Within LDA, Hf,C-codoped wurtzite AlN with 4.17% of the cation sites occupied by Hf and 4.17% of the anion sites by C (zero stress, one Al$_{46}$Hf$_{2}$C$_{2}$N$_{46}$ SQS supercell, best unconstrained minimum-energy path found for switching 48 f.u.) (remark: not checked against measurements) is found to have a ferroelectric switching barrier of 82.8 meV per formula unit.